Formula, Space group, Theory, Result
Mn3Co4Ga, "I4/mmm, no. 139", r2SCAN meta-GGA, ρ_calc 8.54 g cm⁻³; energy relative to competing phases 46 meV/atom; cohesive energy 4.09 eV atom⁻¹; DOS at E_F 0.62 per eV per atom
(010) RbCO2N3 surface, "Pm, no. 6", r2SCAN meta-GGA, γ_surf 0.14 J m-2